[DFT-r2SCAN] Ag5Zn4Al [P4/mmm]: ρ = 8.81 g/cm3, energy relative to competing phases = 26 meV atom⁻¹, E_coh per atom = 2.41 eV per atom, density of states at the Fermi level = 0.22 per eV per atom
[DFT-r2SCAN] kappa-Hf9W4Co: ρ = 14.52 g/cm3, energy relative to competing phases = 16 meV atom⁻¹, E_coh per atom = 6.82 eV per atom, density of states at the Fermi level = 0.93 per eV per atom
[DFT-r2SCAN] ScNbGaC [P63mc]: ρ = 5.91 g/cm3, energy relative to competing phases = 35 meV atom⁻¹, E_coh per atom = 5.91 eV per atom, density of states at the Fermi level = 0.27 per eV per atom
[DFT-r2SCAN] ScBC [Cmcm]: ρ = 3.48 g/cm3, energy relative to competing phases = 80 meV atom⁻¹, E_coh per atom = 6.57 eV per atom, density of states at the Fermi level = 0.17 per eV per atom